First-principles data

rhombohedral ordered Ga1.5Al0.5O3 [R-3] was studied in MACE-MPA-0 (machine-learned potential), where its E − E(R3 ordering) equals 2.418 meV/atom.
rhombohedral ordered Al1.5Ga0.5O3 [R-3] (R-3 ordered phase, 29% dissimilar pairs) was studied in DFT (PBE) (remark: doubtful: it includes the strain energy of another functional's geometry), where its E − E(R3 ordering) equals 1.596 meV/atom.
Within SevenNet-0 (machine-learned potential), Sc2InGaO6 [R32] (R32 order with 0% unlike pairs) is found to have an E − E(R3 ordering) of 0.083 meV/atom.
Within TPSS, rhombohedral In3O6Sc [R-3] (remark: doubtful: it includes the strain energy of another functional's geometry) is found to have an E − E(R3 ordering) of -6.466 meV/atom.
InGa3O6 [R-3] (R-3 order with 50% unlike pairs) was studied in GFN1-xTB (tight binding), where its E − E(R3 ordering) equals 6.571 meV/atom.
Within SevenNet-l3i5 (machine-learned potential), BiInGa2O6 [R-3] (R-3 order with 0% unlike pairs) is found to have an E − E(R3 ordering) of -23.21 meV/atom.
Within DFT (r2SCAN), rhombohedral Mg2O6SiTi [R-3] (R-3 ordered phase, 0% dissimilar pairs) is found to have an E − E(R3 ordering) of 4.942 meV/atom.
rhombohedral AlGa2O6Sc [R-3] (R-3 ordered phase, 0% dissimilar pairs) was studied in DFT (PBEsol) (remark: doubtful: it includes the strain energy of another functional's geometry), where its E − E(R3 ordering) equals 5.385 meV/atom.
Within MACE-MPA-0 (machine-learned potential), In3GaO6 [R32] is found to have an E − E(R3 ordering) of 0.146 meV/atom.
Within PBE0, rhombohedral InO6TlV2 [R-3] (R-3 ordered phase, 100% dissimilar pairs) (remark: doubtful: it includes the strain energy of another functional's geometry) is found to have an E − E(R3 ordering) of 11.82 meV/atom.
CdP2SnS6 [R-3] (R-3 order with 100% unlike pairs) was studied in SCAN (remark: doubtful: it includes the strain energy of another functional's geometry), where its E − E(R3 ordering) equals 0.591 meV/atom.
Within DFT (PBEsol), rhombohedral Al2InO6Sc [R32] (R32 ordered phase, 0% dissimilar pairs) is found to have an E − E(R3 ordering) of 2.181 meV/atom.
Within DFT (PBEsol), rhombohedral AsLi2O6Sb [R-3] (R-3 ordered phase, 0% dissimilar pairs) is found to have an E − E(R3 ordering) of 27.45 meV/atom.